Calculated properties

r2SCAN+rVV10+SOC gives a Sn dopant on a Ge site (Sn_{Ge}) in Ag2 Ge1 Hg1 S1 Se3 [Cm, no. 8] (1 out of 4) (remark: doubtful: it includes the strain energy of another functional's geometry) a substitution energy of -0.23 eV.